Simulation summary

a-InGaZnO4 at a low density of 5.24 g/cm³, In atom (neighbours O at 2.05, 2.17, 2.18, 2.20, 2.32 and 2.60 Å; nearest metal Zn at 3.13 Å; 4.5 Å from the defect) at an O vacancy (charge +1; the missing O was bonded to 2 Ga and 1 Zn; nearest metals Ga at 1.8 Å, Ga at 1.8 Å, Zn at 2.2 Å, Ga at 3.2 Å and In at 3.4 Å) by HSE06 on r²SCAN geometries (remark: a learned potential made the glass; this form is never the stable one in HSE06) -> l = 0 component of the spin population in the atom's PAW augmentation sphere 0.003 electrons, α minus β p-electron population in the atom's PAW sphere 0.001 electrons, d spin density integrated over the atom's PAW sphere 0.001 electrons